formula; space group; case; theory; remark; result
LaNiAl₄Ge₂; R3̄m; (0001)-plane biaxial strain: -1%; HISS+SOC; -; cell volume per atom 19 Å³/atom
Ta2NbRh9; P-3m1; -; HSE06; -; theoretical E_g 0.0 eV
FeB-type TiSi; Pnma; +1% biaxial strain in the (001) plane; LAK; -; cell volume per atom 15 Å³/atom
SrInGeH; P3m1; -; LAK; -; average electron effective mass 0.28 m_0
CsPdO₆Br; P312; -; HSE06; without LO-TO splitting; top zone-centre optical mode 695 cm^-1
Cd₂HgTe₃; Imm2; -; DD-r2SCANH; -; theoretical E_g 1.1 eV
CaLaSe₂; P4/mmm; -; SG4; -; "D(E) averaged from about 0.2 eV below to about 0.2 eV above E_F 0.322 states/eV per atom; mean Fermi velocity ⟨v_F⟩ 7.299 10⁵ m/s"
CsInI2; C2/c; -; r²SCAN; -; "calculated density 4.007 g cm⁻³; average nearest-neighbour interatomic distance 3.366 Å; length of lattice vector a 10.94 Å; lattice parameter b 10.43 Å; lattice constant c 8.751 Å; angle between the a and c axes of the conventional cell 123.6 degrees"
ordered In₀.₇₅Ga₀.₂₅As₀.₇₅Sb₀.₂₅; R3m; -; r²SCAN; -; cell volume per atom 29 Å³/atom
Cu₂GeO₂; C2/c; -; r²SCAN; -; average electron effective mass 0.49 m_0
chalcopyrite copper gallium telluride; I4̄2d; -0.75% strain applied along the [001] axis; MACE-MPA-0 (machine-learned potential); without LO-TO splitting; top zone-centre optical mode 192 cm^-1
Cu₃PS₄ (copper thiophosphate); I4̄2m; -; MS0; -; theoretical E_g (direct) 1.655 eV
HgP₂; Pna2₁; +0.75% strain applied along the [001] axis; r²SCAN; -; "minimum optical phonon frequency ω_min at the Γ point (imaginary modes negative) 41.43 cm^-1; ⟨ε_∞⟩ 11.65; zero-frequency electronic refractive index (directional average) 3.413"
WNbSi₄; P4/nmm; -; r²SCAN; -; theoretical E_g 0.0 eV
CsKAg₂ZrS₄; P2; (010)-plane biaxial strain: +2.4%; HSE06; -; theoretical E_g (direct) 3.448 eV
Ba₂ZnSeO₆; Fm3̄m; (001)-plane biaxial strain: +1.2%; B1WC; -; cell volume per atom 12 Å³/atom
V₄NbB₄; I4/m; -; PET-OMat-S (machine-learned potential); without LO-TO splitting; top zone-centre optical mode 645 cm^-1
AgGa3P2Se2; P-4m2; -; PBEsol; doubtful; "κ_l,avg (300 K) 2.490 W/mK; lattice thermal conductivity perpendicular to the c axis at room temperature 3.206 W/mK; κ_L along the c axis at room temperature 1.058 W/mK; Tr(κ_L)/3 at room temperature with zero isotopic mass variance 2.518 W/mK"
K2CoO2F; P-3m1; -; RPA@r2SCAN; -; enthalpy of formation -1.8 eV per atom
ordered K₀.₂₅Na₀.₇₅CN; Pm; -; r²SCAN; -; "calculated density 1.009 g cm⁻³; average nearest-neighbour interatomic distance 1.615 Å; length of lattice vector a 7.942 Å; lattice parameter b 4.395 Å; lattice constant c 10.04 Å; angle between the a and c axes of the conventional cell 94.90 degrees"
CdNb2O6; C2/m; -; r²SCAN; -; directional harmonic mean hole mass ⟨1/m_h*⟩⁻¹ 1.210 m_0
ordered In₀.₄Ga₀.₄Al₀.₂As; R3m; lattice fixed to that of In₂Ga₂AlP₅; r2SCAN+D3(BJ)+SOC; -; theoretical E_g (direct) 0.816 eV
BiSbTe₃; P2/m; at 1.5 GPa; r2SCAN+D3(BJ); -; theoretical E_g (direct) 0.343 eV
ordered Sr₀.₅Ca₁.₅Bi₃; C2; -; MACE-MPA-0 (machine-learned potential); -; cell volume per atom 35 Å³/atom